Simulation summary

Task: estimate the DFT-PBEsol result for the (010) surface of Ga4As3Sb (Cm) (6.1 Å film).
Answer: surface energy σ 0.57 J/m²

Task: estimate the DFT (LDA) result for a (0 0 1) slab of orthorhombic PbSO3 (Pnma) (10.2 Å thick film).
Answer: CBM depth below vacuum 3.00 eV